{"formula": "In2Te(010) surface", "sg": "#63", "case": "6.5 Å thick", "xc": "GGA-PBEsol", "work function [eV]": 4.46}
{"formula": "ScBiS3(100) surface", "sg": "#11", "case": "12.2 Å thick", "xc": "HISS+SOC", "ionization potential (IP) [eV]": 7.66}
{"formula": "TaWS3Se", "sg": "#1", "case": "phosphorus atom occupying a selenium lattice site (next to 2 Ta and 1 W), 1 of 4 replaced", "xc": "r²SCAN", "mean density of states in a window of roughly ±0.4 eV centred on EF [states/eV per atom]": 0.421}
{"formula": "Sr2H2BrI", "sg": "P4mm", "case": "neutral Sr vacancy (site 1 of 2), 24-atom cell, from the pure elements", "xc": "GGA-PBEsol", "formation energy E_f [eV]": 7.34}
{"formula": "Y4Se3S", "sg": "#221", "case": "neutral missing sulfur atom, 32-atom host supercell", "xc": "vdW-DF-cx", "mean density of states in a window of roughly ±0.4 eV centred on EF [states/eV per atom]": 0.498}
{"formula": "CrPt5(110) surface", "sg": "#123", "case": "5.7 Å thick", "xc": "PBEsol+DMFT", "largest persistent d-electron local moment in the paramagnet [μ_B]": 3.958, "highest instantaneous on-site magnetic moment of the d electrons [μ_B]": 4.112}
{"formula": "TaW5Mo2", "sg": "Pbam", "case": "neutral W vacancy (site 1 of 3), 32-atom cell, from the pure elements", "xc": "r²SCAN", "remark": "doubtful", "formation energy E_f [eV]": 4.23}
{"formula": "Ru2Pt2NiAl5(110) surface", "sg": "#123", "case": "6.4 Å thick", "xc": "PBEsol+DMFT", "largest persistent d-electron local moment in the paramagnet [μ_B]": 0.099, "highest instantaneous on-site magnetic moment of the d electrons [μ_B]": 1.413, "effective mass enhancement": 1.129}
{"formula": "NbVFe2", "sg": "#123", "case": "neutral missing vanadium atom, relative to the pure elements, supercell of 32 atoms", "xc": "r²SCAN", "remark": "doubtful", "formation energy E_f [eV]": 2.97}
{"formula": "TaW", "sg": "#146", "xc": "HSE", "mean density of states in a window of roughly ±0.4 eV centred on EF [states/eV per atom]": 0.658}
{"formula": "AlB2P3", "sg": "#25", "case": "gallium atom occupying an aluminum lattice site, 1 of 8 replaced", "xc": "HSE", "remark": "doubtful: the cell isn't fully relaxed", "theoretical widest DOS gap near the Fermi level EF [eV]": 1.108, "theoretical energy gap between occupied and unoccupied states [eV]": 1.108}
{"formula": "Nb3VO10", "sg": "#6", "xc": "r2SCAN+D3(BJ)", "theoretical electronic band gap [eV]": 2.17}
{"formula": "Pd7GaAs2", "sg": "#139", "xc": "WC", "theoretical electronic band gap [eV]": 0.00}
{"formula": "Li8N2Te", "sg": "#109", "case": "selenium atom occupying a tellurium lattice site, 1 of 4 replaced", "xc": "r2SCAN-L", "theoretical widest DOS gap near the Fermi level EF [eV]": 2.582, "theoretical energy gap between occupied and unoccupied states [eV]": 2.582}
{"formula": "In8AlGaP6Sb4", "sg": "#5", "xc": "PET-MAD-S 1.6 (machine-learned potential)", "average volume per atom [Å³/atom]": 28.0}
{"formula": "AuGa(110) surface", "sg": "#62", "case": "4.7 Å thick", "xc": "DFT-LDA", "remark": "doubtful: it includes the strain energy of another functional's geometry", "specific surface energy [J/m2]": 1.15}
{"formula": "Zr5NbB3C2", "sg": "#12", "xc": "GGA-PBEsol", "average volume per atom [Å³/atom]": 14.3}
{"formula": "TlCuBiCl6(100) surface", "sg": "#5", "case": "10.4 Å thick", "xc": "GGA-PBEsol", "EA [eV]": 6.36}
{"formula": "Mn7As3P", "sg": "#38", "xc": "PET-OMat-S (machine-learned potential)", "average volume per atom [Å³/atom]": 13.5}
{"formula": "Re2SeTe3", "sg": "#2", "case": "sheet, 2 layers thick", "xc": "rev-vdW-DF2", "EA [eV]": 3.92}
{"formula": "ZnSeO3", "sg": "Pnma", "case": "P substituting for O (1-fold site), 4.17% P", "xc": "r²SCAN", "theoretical widest DOS gap near the Fermi level EF [eV]": 1.543, "theoretical energy gap between occupied and unoccupied states [eV]": 1.188}
{"formula": "In2Al2P3As", "sg": "P3m1", "case": "(11-20) surface, 8.1 Å film", "xc": "r²SCAN", "ionization potential (IP) [eV]": 5.75}
{"formula": "TaPt2Ni(100) surface", "sg": "#59", "case": "6.6 Å thick", "xc": "GGA-PBEsol", "specific surface energy [J/m2]": 2.31}
{"formula": "CaSb3", "sg": "#12", "case": "neutral antimony self-interstitial, 32-atom host supercell", "xc": "r²SCAN", "greatest distance moved by any host atom [angstrom]": 0.698}